Computed values

* InNbO4 (space group P2/c), P substituting for O (next to 1 Nb), 1 in 16: r2SCAN total spin magnetic moment of the cell 1 Bohr magnetons, max. atomic spin moment ms 0.476 Bohr magnetons
* Li8N2Te (space group I41md), Cl_Te defect, substituted fraction x = 1/4: PBEsol (remark: doubtful: the moment doesn't fit the electron count, so bands are partly filled on this k-mesh) total spin magnetic moment of the cell 0.889 Bohr magnetons, max. atomic spin moment ms 0.037 Bohr magnetons
* HgNa2Br4 (space group Cmmm), V_Hg^{0} defect, 28 atoms per supercell: r2SCAN total spin magnetic moment of the cell 2 Bohr magnetons, max. atomic spin moment ms 0.195 Bohr magnetons
* Cd3Mg3Se5Te (space group P3m1), As_Se defect (site 5 of 5), substituted fraction x = 1/20: HSE06 (remark: doubtful) total spin magnetic moment of the cell 1 Bohr magnetons
* FeSi2 (space group Cmce), Bi_Si defect (site 1 of 2), substituted fraction x = 1/16: BEEF-vdW (remark: doubtful: the moment doesn't fit the electron count, so bands are partly filled on this k-mesh) total spin magnetic moment of the cell 0.859 Bohr magnetons, max. atomic spin moment ms 0.293 Bohr magnetons
* UCaLiF8 (space group I-4), W_U defect, substituted fraction x = 1/4: PBEsol+U+D3(BJ)-ATM total spin magnetic moment of the cell 4 Bohr magnetons, max. atomic spin moment ms 1.052 Bohr magnetons
* MnSrP (space group P4/nmm), Cr_Mn defect, substituted fraction x = 1/8: r2SCAN total spin magnetic moment of the cell 16.39 Bohr magnetons
* spinel Ga2ZnO4 (space group Fd-3m), Rh_Zn defect, doped with 25% rhodium: LDA total spin magnetic moment of the cell 3 Bohr magnetons, max. atomic spin moment ms 2.118 Bohr magnetons
* PbZrO3 (space group Imma), Cu substituting for Pb, 1 in 8: r²SCAN+rVV10 (remark: doubtful: the cell isn't fully relaxed) total spin magnetic moment of the cell 0.852 Bohr magnetons, max. atomic spin moment ms 0.569 Bohr magnetons
* anatase TiO2 (space group I41/amd), H substituting for O, 12.5% H: PBEsol+U total spin magnetic moment of the cell 0.962 Bohr magnetons, max. atomic spin moment ms 0.425 Bohr magnetons
* PtAuCu6 (space group P4/mmm), Fe substituting for Pt, 1 in 4: r2SCAN total spin magnetic moment of the cell 2.8 Bohr magnetons, max. atomic spin moment ms 3.037 Bohr magnetons
* wurtzite ZnSe, Fe_Zn defect, doped with 5.56% iron: LDA total spin magnetic moment of the cell 4 Bohr magnetons, max. atomic spin moment ms 3.314 Bohr magnetons
* Ba6SSe5 (space group C2/m), P substituting for Se (site 2 of 3), 1 in 15: r²SCAN+D3(BJ)-ATM total spin magnetic moment of the cell 1 Bohr magnetons, max. atomic spin moment ms 0.713 Bohr magnetons
* KLaTi2O6 (space group P4/mmm), N substituting for O (site 3 of 3), 16.7% N: AM05 total spin magnetic moment of the cell 1 Bohr magnetons, max. atomic spin moment ms 0.623 Bohr magnetons
* wurtzite-stannite MnCu2SiSe4, Co_Cu defect, substituted fraction x = 1/8: PBEsol total spin magnetic moment of the cell 22 Bohr magnetons, max. atomic spin moment ms 4.146 Bohr magnetons
* GaTlK2F6 (space group R-3), O_F defect, substituted fraction x = 1/18: WC total spin magnetic moment of the cell 1 Bohr magnetons, max. atomic spin moment ms 0.507 Bohr magnetons